First-principles data

Task: estimate the HSE result for an I-for-Se substitution in Zn5CdSeTe5 (space group P3m1, trigonal) (on 1 of 4 sublattice sites).
Answer: computed gap between filled and empty levels 0.000 eV